r2SCAN+rVV10//rev-vdW-DF2 gives the reaction Co(acac)2(g) + 2 SiH4(g) → CoSi2(s) + 6/5 CH2CCCCH2(g) + 4 CO(g) + 43/5 H2(g) (acac: acetylacetonate) (remark: this method missed its lab check, putting depositions too far uphill) a ΔE_el for the reaction of 10.44 eV, a Gibbs reaction energy at 200 °C, all gases at 1 bar each of 1.85 eV, a Gibbs reaction energy at 300 °C, all gases at 1 bar each of 0.37 eV and a Gibbs reaction energy at 400 °C, all gases at 1 bar each of -1.12 eV.